{"compound": "Y2Ni2Sn", "space_group": "Immm", "method": "a learned potential, at 300 K with vibrations, on a structure that the potential relaxed and DFT didn't", "MLIP atomic volume at 300 K with phonon contributions [Å³/atom]": 19.83}
{"compound": "Ca2MgNi3N3", "space_group": "C2/c", "method": "a learned potential, at 300 K with vibrations, on a structure that the potential relaxed and DFT didn't", "MLIP atomic volume at 300 K with phonon contributions [Å³/atom]": 14.05}
{"compound": "Tb2RhSi3", "space_group": "Fmmm", "method": "a learned potential, at 300 K with vibrations, on a structure that the potential relaxed and DFT didn't", "MLIP atomic volume at 300 K with phonon contributions [Å³/atom]": 19.12}
{"compound": "TbNi2Ge2", "space_group": "P4/nmm", "method": "a learned potential, at 300 K with vibrations, on a structure that the potential relaxed and DFT didn't", "MLIP atomic volume at 300 K with phonon contributions [Å³/atom]": 15.87}
{"compound": "Sc3P", "space_group": "Pnma", "method": "a learned potential, at 300 K with vibrations, on a structure that the potential relaxed and DFT didn't", "MLIP atomic volume at 300 K with phonon contributions [Å³/atom]": 20.57}
{"compound": "MgRh5Zn2B2", "space_group": "P4/mbm", "method": "a learned potential, at 300 K with vibrations, on a structure that the potential relaxed and DFT didn't", "MLIP atomic volume at 300 K with phonon contributions [Å³/atom]": 12.56}
{"compound": "Zr2SnB", "space_group": "P63/mmc", "method": "a learned potential, at 300 K with vibrations, on a structure that the potential relaxed and DFT didn't", "MLIP atomic volume at 300 K with phonon contributions [Å³/atom]": 19.10}
{"compound": "ScCu2", "space_group": "Imma", "method": "a learned potential, at 300 K with vibrations, on a structure that the potential relaxed and DFT didn't", "MLIP atomic volume at 300 K with phonon contributions [Å³/atom]": 15.66}